First-principles data

Compound & Space group & Case & Functional & Remark & Result & observed \\
\hline
orthorhombic intermetallic BaSr$_2$Pd(001) & Cmcm & d$_{slab}$ = 20.7 Å & HSE06 & - & calculated band gap 0.0 eV & - \\
tetragonal Ge2 S8 Si1 Sn1 & P-4 & - & SCAN+rVV10 & doubtful: it includes the strain energy of another functional's geometry & formation energy -0.5 eV/atom & - \\
orthorhombic ordered GaP$_{0.75}$As$_{0.25}$ & P222$_1$ & neutral gallium-site vacancy (next to 2 As and 2 P), 32-site supercell & HSE06 & - & calculated widest gap near the Fermi level 1.503 eV; calculated gap between filled and empty levels 0.000 eV & GaP0.75As0.25 (alloy, F-43m): band gap = 2.12 eV (300 K, indirect, single-crystal epitaxial film, optical measurement) \\
tetragonal intermetallic MgNb$_2$Ir$_2$ & P4/mbm & - & PBEsol+DMFT & - & largest lasting moment of a d shell in the paramagnet 0.133 μB; largest instantaneous moment of a d shell 1.741 μB & - \\